* CuAu-ordered InAlAs2 (space group P-4m2): Slack's formula on r2SCAN's elastic constants phonon thermal conductivity at T = 300 K (Slack model) 10.0 W/m-K